First-principles data

Within r²SCAN+rVV10, P21/c HfO2 with 6.25% of the cations replaced by Ce (coherent with the (111) plane of the polar phase at 0% biaxial strain, in its own most stable orientation, one SQS supercell (Hf30Ce2O64)) (remark: the monoclinic phase is strongly distorted) is found to have a mass per unit volume of 9.783 g cm⁻³ and an effective polar optical phonon frequency of 229 cm^-1.

solid Sn2(NEt2)2(Me)4Cl2 (C2/c phase, molecular solid, 4 formula units in each primitive cell) was studied in rev-vdW-DF2, where its volumetric mass density equals 1.790 g cm⁻³ and its unit-cell length along the unique axis equals 10.167 Å.

Within r²SCAN+rVV10, magnesium-doped ZrO2, monoclinic P21/c polymorph, 3.12% cation-site substitution, 1.56% of O sites vacant as compensation (coherent with the (111) plane of the polar phase at -1% biaxial strain, in its own most stable orientation, one SQS supercell (Zr31MgO63)) (remark: the monoclinic phase is strongly distorted) is found to have a mass per unit volume of 5.731 g cm⁻³ and an effective polar optical phonon frequency of 293 cm^-1.

Within r²SCAN+rVV10, yttrium and titanium co-doped monoclinic ZrO2 (P21/c) on 6.25% and 3.12% of cation sites respectively, with 1.56% of O sites vacant for charge compensation (fully relaxed Zr29Y2TiO63 supercell, one special quasi-random structure) is found to have a mass per unit volume of 5.705 g cm⁻³ and an effective polar optical phonon frequency of 344 cm^-1.